1. ZnIn4ON4 (No. 36): r2SCAN+rVV10 with the gap of HSE06, with independent particles film's extinction coefficient k at 193 nm 1.20, film's refractive index n at 193 nm 2.16
2. Pt2AlSi3 (No. 115): DFT-r2SCAN energy of formation -0.64 eV per atom
3. K6Mg3As4S13 (R3c): DFT-HSE06 net moment 0.00 μB per atom
4. YBiSe2 (No. 166): r2SCAN+rVV10 volume 30.8 Å³ per atom
5. Sr2LaY2Se4I2 (No. 107): r2SCAN+rVV10 volume 30.6 Å³ per atom
6. 4H-SiC(10-12): DFT-r2SCAN (remark: may be polar) surface energy 3.65 J/m² [measured: SiC (hexagonal, P63mc): mean surface energy = 3 J/m²]
7. Ca2Sc4O7 (No. 2): DFT-r2SCAN volume 12.4 Å³ per atom
8. Bi2SiTe4 (No. 166): r2SCAN+rVV10 shear modulus 23 GPa, Young's modulus 55 GPa
9. SnNb2O6 (C2/c): r2SCAN+rVV10 energy of formation -2.65 eV per atom
10. InGaP2 (No. 115): DFT-r2SCAN volume 22.9 Å³ per atom
11. AgP3Se6 (No. 5): Boltzmann transport at a constant relaxation time (r2SCAN's bands fitted to HSE06's, with spin-orbit coupling) conductivity mass with 10²¹ holes per cm³ at 600 K 1.07 mₑ, Seebeck coefficient with 10²¹ holes per cm³ at 600 K from the bands alone 62 μV/K, ratio of the best axis's peak power factor with electrons at 600 K to the worst axis's at that doping 2.3, ratio of the best axis's peak power factor with holes at 600 K to the worst axis's at that doping 3.3, complexity factor with 10²¹ electrons per cm³ at 600 K 1.5, complexity factor with 10²¹ holes per cm³ at 600 K 1.0
12. TiGeO4 (No. 13): DFT-r2SCAN shear modulus 119 GPa, Young's modulus 308 GPa